a collision-limit estimate on r²SCAN-D4//PBE0-D3(BJ) gives the gas-phase reaction Pt(PF3)3 → Pt(PF3)2 + PF3 (remark: not checked against measurements) a log10 of an upper bound on the high-pressure rate constant in s⁻¹ (200 °C) of 3.4, a log10 of an upper bound on the high-pressure rate constant in s⁻¹ (300 °C) of 6.1 and a log10 of an upper bound on the high-pressure rate constant in s⁻¹ (400 °C) of 8.0.
a collision-limit estimate on ωB97M-V//PBE0-D3(BJ) gives the gas-phase reaction BMe2(SiH3) → BMe2 + SiH3 (remark: not checked against measurements) a log10 of an upper bound on the high-pressure rate constant in s⁻¹ (200 °C) of -20.8, a log10 of an upper bound on the high-pressure rate constant in s⁻¹ (300 °C) of -14.0 and a log10 of an upper bound on the high-pressure rate constant in s⁻¹ (400 °C) of -9.2.
a collision-limit estimate on r²SCAN-D4//PBE0-D3(BJ) gives the gas-phase reaction RhCl(PF3)2 → RhCl(PF3) + PF3 (remark: not checked against measurements; spin-orbit coupling is treated only roughly; a ground state's spin is unsure) a log10 of an upper bound on the high-pressure rate constant in s⁻¹ (300 °C) of -1.1 and a log10 of an upper bound on the high-pressure rate constant in s⁻¹ (400 °C) of 1.9.
a collision-limit estimate on PBE0-D3(BJ) predicts that the gas-phase reaction Zr(SiMe3)(OMe)3 → Zr(OMe)3 + SiMe3 (remark: not checked against measurements) has a log10 of an upper bound on the high-pressure rate constant in s⁻¹ (400 °C) of 0.9.
a collision-limit estimate on CCSD(T)//PBE0-D3(BJ) predicts that the gas-phase reaction Sn(Me-amd)2 → Sn(Me-amd) + Me-amd (Me-amd: N,N'-dimethylacetamidinato) (remark: not checked against measurements; the program warned about an electronic state) has a log10 of an upper bound on the high-pressure rate constant in s⁻¹ (200 °C) of -13.6, a log10 of an upper bound on the high-pressure rate constant in s⁻¹ (300 °C) of -7.7 and a log10 of an upper bound on the high-pressure rate constant in s⁻¹ (400 °C) of -3.6.
a collision-limit estimate on r²SCAN-D4//PBE0-D3(BJ) predicts that the gas-phase reaction AlMeCl2 → AlCl2 + Me (remark: not checked against measurements) has a log10 of an upper bound on the high-pressure rate constant in s⁻¹ (200 °C) of -18.2, a log10 of an upper bound on the high-pressure rate constant in s⁻¹ (300 °C) of -11.9 and a log10 of an upper bound on the high-pressure rate constant in s⁻¹ (400 °C) of -7.6.
a collision-limit estimate on ωB97M(2)//PBE0-D3(BJ) gives the gas-phase reaction Zr(iBu)(OMe)3 → Zr(OMe)3 + iBu (remark: not checked against measurements) a log10 of an upper bound on the high-pressure rate constant in s⁻¹ (400 °C) of -1.9.
a collision-limit estimate on CCSD(T)//PBE0-D3(BJ) predicts that the gas-phase reaction Sb(CF3)3 → Sb(CF3)2 + CF3 (remark: not checked against measurements) has a log10 of an upper bound on the high-pressure rate constant in s⁻¹ (300 °C) of -0.6 and a log10 of an upper bound on the high-pressure rate constant in s⁻¹ (400 °C) of 2.4.
a collision-limit estimate on ωB97M(2)//PBE0-D3(BJ) predicts that the gas-phase reaction CuCp(PH3) → CuCp + PH3 (remark: not checked against measurements) has a log10 of an upper bound on the high-pressure rate constant in s⁻¹ (200 °C) of -4.6, a log10 of an upper bound on the high-pressure rate constant in s⁻¹ (300 °C) of -0.7 and a log10 of an upper bound on the high-pressure rate constant in s⁻¹ (400 °C) of 2.0.
a collision-limit estimate on CCSD(T)//PBE0-D3(BJ) predicts that the gas-phase reaction In(OAc)3 → In(OAc)2 + OAc (remark: not checked against measurements; the program warned about an electronic state) has a log10 of an upper bound on the high-pressure rate constant in s⁻¹ (200 °C) of -25.1, a log10 of an upper bound on the high-pressure rate constant in s⁻¹ (300 °C) of -17.1 and a log10 of an upper bound on the high-pressure rate constant in s⁻¹ (400 °C) of -11.5.
a collision-limit estimate on CCSD(T)//PBE0-D3(BJ) predicts that the gas-phase reaction Mn(CF3)(CO)5 → Mn(CF3)(CO)4 + CO (remark: not checked against measurements) has a log10 of an upper bound on the high-pressure rate constant in s⁻¹ (200 °C) of 1.7, a log10 of an upper bound on the high-pressure rate constant in s⁻¹ (300 °C) of 4.6 and a log10 of an upper bound on the high-pressure rate constant in s⁻¹ (400 °C) of 6.7.
a collision-limit estimate on CCSD(T)//PBE0-D3(BJ) predicts that the gas-phase reaction AlMe2(SiH3) → AlMe2 + SiH3 (remark: not checked against measurements) has a log10 of an upper bound on the high-pressure rate constant in s⁻¹ (200 °C) of -15.0, a log10 of an upper bound on the high-pressure rate constant in s⁻¹ (300 °C) of -9.4 and a log10 of an upper bound on the high-pressure rate constant in s⁻¹ (400 °C) of -5.4.
a collision-limit estimate on r²SCAN-D4//PBE0-D3(BJ) predicts that the gas-phase reaction [La(NHMe)3]2 → 2 La(NHMe)3 (remark: not checked against measurements) has a log10 of an upper bound on the high-pressure rate constant in s⁻¹ (200 °C) of -2.3 and a log10 of an upper bound on the high-pressure rate constant in s⁻¹ (300 °C) of 1.4.
a collision-limit estimate on CCSD(T)//PBE0-D3(BJ) predicts that the gas-phase reaction Cu(OAc) → Cu + OAc (remark: not checked against measurements; the program warned about an electronic state) has a log10 of an upper bound on the high-pressure rate constant in s⁻¹ (200 °C) of -23.1, a log10 of an upper bound on the high-pressure rate constant in s⁻¹ (300 °C) of -16.3 and a log10 of an upper bound on the high-pressure rate constant in s⁻¹ (400 °C) of -11.4.
a collision-limit estimate on PBE0-D3(BJ) gives the gas-phase reaction BF3(py) → BF3 + pyridine (py: pyridine) (remark: not checked against measurements) a log10 of an upper bound on the high-pressure rate constant in s⁻¹ (200 °C) of 7.0, a log10 of an upper bound on the high-pressure rate constant in s⁻¹ (300 °C) of 8.9 and a log10 of an upper bound on the high-pressure rate constant in s⁻¹ (400 °C) of 10.3.
a collision-limit estimate on CCSD(T)//PBE0-D3(BJ) gives the gas-phase reaction CuEt → Cu + Et (remark: not checked against measurements; the program warned about an electronic state) a log10 of an upper bound on the high-pressure rate constant in s⁻¹ (200 °C) of -8.5, a log10 of an upper bound on the high-pressure rate constant in s⁻¹ (300 °C) of -4.1 and a log10 of an upper bound on the high-pressure rate constant in s⁻¹ (400 °C) of -1.0.